Simulation summary

Co [Fm-3m], adsorbed atomic H on the (111) surface, unreconstructed, with the B step (close-packed, with a triangular microfacet), on the vicinal (332) surface with terraces 11.3 Å wide, one H per 7.3 Å of step, with H in the terrace's middle, in an hcp hollow, bonded to 3 Co of the terrace / r2SCAN+rVV10 on rescaled PBEsol geometries / magnetic moment of H: 0.0 μB